Simulation summary

rev-vdW-DF2 run on Zn–I bond scission of ZnI* to Zn* + I* over Mo(110) finished: Zn-I distance in the transition state (breaking bond) = 3.47 Å, magnitude of the transition state's imaginary frequency (rigid slab) = 29 cm-1, net Bader charge on the adsorbate in the transition state = -0.41 e, zero-point correction to the forward barrier = 0.00 eV